Simulation summary

Within HSE06 hybrid DFT, substitutional La on the Hf site in monoclinic HfO2 (space group P21/c) (charge 0, spin 1/2, about C1 symmetry, nucleus: O with 3 Hf at 2.05 to 2.14 Å, 4.93 Å from the atom with the most spin) is found to have a principal ¹⁷O hyperfine value (smallest in size) of 0.36 MHz, a principal ¹⁷O hyperfine value (middle in size) of 0.45 MHz, a principal ¹⁷O hyperfine value (largest in size) of -7.40 MHz and a core-polarization part of the isotropic ¹⁷O hyperfine coupling of 2.04 MHz.

Within HSE06 hybrid DFT, C in an interstitial position in quartz (SiO2) (space group P3221) (charge +1, spin 1/2, about C1 symmetry, nucleus: O with 2 Si at 1.58 to 1.63 Å, 3.67 Å from the atom with the most spin) (remark: a lower, rearranged state exists) is found to have a principal ¹⁷O hyperfine value (smallest in size) of -10.2 MHz, a principal ¹⁷O hyperfine value (middle in size) of -10.3 MHz, a principal ¹⁷O hyperfine value (largest in size) of -20.2 MHz and a core-polarization part of the isotropic ¹⁷O hyperfine coupling of 2.21 MHz.